Calculated properties

tetragonal Mg3ZnO4 (P4/nmm), (001) plane strained biaxially by -1.5%
functional: vdW-DF-cx
strain energy: 4.364 meV atom⁻¹
mean in-plane stress (negative in compression): -5.273 GPa